Q: What does a model fitted to full electron-phonon transport (PBEsol, on bands fitted to HSE06's, with spin-orbit coupling) give for cubic CaHfF6?
A: The optimal orientation-averaged p-type S²σ from a model fitted to full e-ph matrix elements is 2.7 μW/(cm K²).

Task: estimate the r2SCANh result for K4 Li1 Nb5 O15 (space group Pm, #6).
Answer: net spin moment 0.00 μB per atom

Task: estimate the r²SCAN result for Al1 F1 O4 Sr3 (space group I4/mcm, #140).
Answer: κL along a at 300 K (BTE, r2SCAN) 1.94 W m-1 K-1, b-axis κl at T = 300 K obtained by solving the BTE with the r²SCAN functional 1.94 W m-1 K-1, lattice thermal conductivity κL in the c direction at 300 K from the phonon BTE with the r2SCAN functional 1.74 W m-1 K-1, thermal-conductivity-weighted median phonon mean free path at 300 K from r2SCAN BTE calculations 2.4 nm, average lattice thermal conductivity κL at 300 K without isotope scattering (Boltzmann transport equation, r2SCAN) 1.87 W m-1 K-1 and fractional four-phonon contribution to the inverse lifetime of heat-carrying phonons at 300 K from Boltzmann transport theory at the r2SCAN level 24.5 %

Task: estimate the r2SCAN+rVV10 result for the (100) surface of Ag2GeS3 (space group Cmc21).
Answer: valence band maximum below the vacuum level 5.93 eV